First-principles data

According to r²SCAN with HSE06 band edges, a missing Be atom in Be2Sn2As3P (space group C2, no. 5) (in the growth that favours it most) (remark: further charges may be stable) has a formation energy with Fermi level in mid gap of 1.72 eV.
At the r²SCAN with HSE06 band edges level, interstitial N in Hf2(CN2)N2 (space group P-3m1) (remark: further charges may be stable) shows a zero phonon line (hole capture at charge -2) of 2.09 eV, a relaxation energy (hole capture at charge -2) of 1.26 eV, a mean phonon energy (hole capture at charge -2) of 47 meV, a classical barrier to nonradiative capture (hole capture at charge -2) of 0.14 eV, an emission peak if radiative (hole capture at charge -2) of 0.83 eV and an emission width at 300 K (hole capture at charge -2) of 0.67 eV.
At the hybrid DFT (HSE06) level, a complex of Sb-site Te and Ga-site Zn in GaSb-I (remark: shallow levels aren't counted) shows an only stable charge of 0 e.
At the hybrid DFT (HSE06) level, a complex of a missing Si atom and a H interstitial in zircon (ZrSiO4) (remark: the host may rearrange around v_Si–H_i(+1); the host may rearrange around v_Si–H_i(0)) shows a transition level above valence band (+1/0) of 1.99 eV and a transition level below conduction band (+1/0) of 4.46 eV.